First-principles data

delafossite TmAgO2 was studied in r2SCAN (remark: 4f moments left out), where its net magnetic moment equals 0.00 μB/atom.

LiAgO2 in C2/m was studied in r²SCAN+rVV10, where its net magnetic moment equals 0.00 μB/atom.

Bi1 Hf1 Zr1 in P4/nmm was studied in r²SCAN+rVV10, where its net magnetic moment equals 0.00 μB/atom.

Within optB86b-vdW, Ca2 Cl2 O2 in C2/m is found to have a net magnetic moment of 0.00 μB/atom.

P1 S1 Sc1 Zn1 in P3m1 was studied in r2SCAN, where its net magnetic moment equals 0.00 μB/atom.

fcc La in Fm-3m was studied in PBE, where its net magnetic moment equals 0.00 μB/atom.

WIr2 in C2/c was studied in r2SCAN, where its net magnetic moment equals 0.00 μB/atom.

Ac2 O2 Po1 in I4/mmm was studied in r²SCAN+rVV10, where its net magnetic moment equals 0.00 μB/atom.

LiNpO4 in Cmmm was studied in r²SCAN+rVV10, where its net magnetic moment equals 0.00 μB/atom.

Rb2AgCl3 in Pnma was studied in r²SCAN+rVV10, where its net magnetic moment equals 0.00 μB/atom.

Within r²SCAN+rVV10, cotunnite-type CaH2 is found to have a net magnetic moment of 0.00 μB/atom.

B1 Be1 Ta1 in P63/mmc was studied in r2SCAN, where its net magnetic moment equals 0.00 μB/atom.